{"formula": "SrCaSi(110) slab", "sg": "F-43m", "case": "7.8 Å film", "xc": "HSE", "calculated bandgap [eV]": 0.4}
{"formula": "cerium disulfide", "sg": "P4/nmm", "xc": "HSE", "calculated bandgap [eV]": 0.3}